Computed values

## copper
revPBE results
elastic constant C44: 73.51 GPa
polycrystalline Poisson's ratio ν (Hill average): 0.334
longitudinal wave velocity of the polycrystalline aggregate: 4.718 km s⁻¹
S-wave velocity of the polycrystalline material: 2.354 km s⁻¹
elastic Debye temperature θ_D: 340.4 K
experiment: C44 = 75 GPa (single crystal, 300 K), Poisson's ratio = 0.33 (polycrystal, cast), longitudinal speed of sound = 4.62 km/s (ultrasonic), transverse speed of sound = 2.26 km/s (polycrystal, 293 K), Debye temperature = 340 K (fcc)